* amorphous In-Ga-O with In:Ga = 2:1, O atom (bonded to 3 In and 1 Ga; to 4 In and 1 Ga without the defect; 3.13 Å from the defect) at interstitial H (charge -1; as H on metal; nearest metals In at 1.8 Å, In at 1.9 Å, In at 2.9 Å, In at 3.0 Å and Ga at 3.7 Å): HSE06 on r2SCAN geometries (remark: such values missed their lab check; a learned potential made the glass; usually not the lowest form at this charge) ¹⁷O NMR quadrupolar coupling parameter C_Q 2.08 MHz
* amorphous In-Zn-O with In:Zn = 1:1, O atom (bonded to 4 In; 3.24 Å from the defect) at an O vacancy (charge +2; the missing O was bonded to 2 In and 2 Zn; nearest metals Zn at 2.4 Å, In at 2.5 Å, Zn at 2.7 Å, In at 2.8 Å and Zn at 2.9 Å): r2SCAN (remark: such values missed their lab check; a learned potential made the glass) ¹⁷O NMR quadrupolar coupling parameter C_Q -1.73 MHz, asymmetry parameter of the nuclear quadrupole interaction 0.59
* amorphous Ga-Zn-O with Ga:Zn = 5:1, O atom (bonded to 4 Ga; to 3 Ga without the defect; 3.95 Å from the defect) at an O vacancy holding one H (charge -1; as H on metal; the missing O was bonded to 3 Ga; nearest metals Ga at 1.9 Å, Ga at 2.0 Å, Ga at 2.5 Å, Ga at 2.9 Å and Zn at 3.0 Å): HSE06 on r2SCAN geometries (remark: such values missed their lab check; a learned potential made the glass; metals trap two of the electrons; includes a lasting rearrangement of the glass; the sign means little, as η is near 1) ¹⁷O NMR quadrupolar coupling parameter C_Q 2.72 MHz
* amorphous In-Ga-O with In:Ga = 1:2, O atom (bonded to 1 In and 2 Ga; 3.11 Å from the defect) at interstitial H (charge +1; as a hydroxyl; nearest metals Ga at 2.5 Å, In at 2.9 Å, In at 2.9 Å, Ga at 3.0 Å and Ga at 3.2 Å): r2SCAN (remark: such values missed their lab check; a learned potential made the glass; the structure isn't a minimum in HSE06) ¹⁷O NMR quadrupolar coupling parameter C_Q 3.92 MHz, asymmetry parameter of the nuclear quadrupole interaction 0.45